r2SCAN meta-GGA run on Y₂CoCu (Amm2) finished: mean Bader charge (Y) = 1.44 e, mean Bader charge (Co) = -1.52 e, mean Bader charge (Cu) = -1.37 e
r2SCAN meta-GGA run on YScRu₂ (Fm3̄m) finished: mean Bader charge (Y) = 1.47 e, mean Bader charge (Sc) = 1.50 e, mean Bader charge (Ru) = -1.48 e
r2SCAN+U+rVV10 run on LiMn₃Cl₈ (C2/m) finished: mean Bader charge (Li) = 0.91 e, mean Bader charge (Mn) = 1.50 e, mean Bader charge (Cl) = -0.68 e
r2SCAN+rVV10 run on Th3P4-type Nd₃Te₄ finished: mean Bader charge (Nd) = 1.64 e, mean Bader charge (Te) = -1.23 e
r2SCAN meta-GGA run on Hf₂GaN (R3m) finished: mean Bader charge (Hf) = 1.50 e, mean Bader charge (Ga) = -1.03 e, mean Bader charge (N) = -1.97 e
r2SCAN meta-GGA run on MnNi14As (P4/mmm) finished: mean Bader charge (Mn) = 0.68 e, mean Bader charge (Ni) = -0.03 e, mean Bader charge (As) = -0.19 e
r2SCAN meta-GGA run on Sc₂NbC₂ (C2/c) finished: mean Bader charge (Sc) = 1.59 e, mean Bader charge (Nb) = 0.94 e, mean Bader charge (C) = -2.06 e
r2SCAN meta-GGA run on Ba₂CaAg (P4mm) finished: mean Bader charge (Ba) = 0.49 e, mean Bader charge (Ca) = 0.73 e, mean Bader charge (Ag) = -1.70 e
r2SCAN+rVV10 run on C₃H₇NO₇Zn (P2₁2₁2₁) finished: mean Bader charge (N) = -0.64 e, mean Bader charge (H) = 0.35 e, mean Bader charge (Zn) = 1.44 e, mean Bader charge (C) = 1.71 e, mean Bader charge (O) = -1.20 e
r2SCAN meta-GGA run on BaAgAu2Zn (I-4m2) finished: mean Bader charge (Ba) = 1.35 e, mean Bader charge (Ag) = -0.07 e, mean Bader charge (Au) = -0.79 e, mean Bader charge (Zn) = 0.31 e
r2SCAN meta-GGA run on CrMnRuSb (F4̄3m) finished: mean Bader charge (Cr) = 0.53 e, mean Bader charge (Mn) = 0.56 e, mean Bader charge (Ru) = -0.85 e, mean Bader charge (Sb) = -0.24 e
r2SCAN+U run on MgNi4O8 (R-3m) finished: mean Bader charge (Mg) = 1.76 e, mean Bader charge (Ni) = 1.48 e, mean Bader charge (O) = -0.96 e
r2SCAN meta-GGA run on BaCa₄Pd₂ (Ima2) finished: mean Bader charge (Ba) = 0.85 e, mean Bader charge (Ca) = 0.96 e, mean Bader charge (Pd) = -2.35 e
r2SCAN+U run on NaTl₂CeBr₆ (P2₁/c) finished: mean Bader charge (Na) = 0.88 e, mean Bader charge (Tl) = 0.72 e, mean Bader charge (Ce) = 1.99 e, mean Bader charge (Br) = -0.72 e
r2SCAN meta-GGA run on NiRh₂Te₄ (C2/m) finished: mean Bader charge (Ni) = 0.22 e, mean Bader charge (Rh) = -0.19 e, mean Bader charge (Te) = 0.04 e
r2SCAN meta-GGA run on Sc₃Ni₂Ir (P3̄m1) finished: mean Bader charge (Sc) = 1.54 e, mean Bader charge (Ni) = -1.20 e, mean Bader charge (Ir) = -2.22 e